Formula; System; Method; Remark; Quadrupole coupling C_Q of ¹⁷O [MHz]; Field-gradient asymmetry η
InGaZnO₄ quenched into the amorphous state at 3 K ps⁻¹; "O atom (bonded to 3 In and 1 Ga; 2.84 Å from the defect) at an O vacancy (charge +2; the missing O was bonded to 1 In, 1 Ga and 1 Zn; nearest metals Ga at 2.2 Å, In at 2.3 Å, Zn at 2.3 Å, Zn at 2.7 Å and Zn at 3.2 Å)"; DFT (r2SCAN); "such values missed their lab check; a learned potential made the glass"; -2.46; 0.28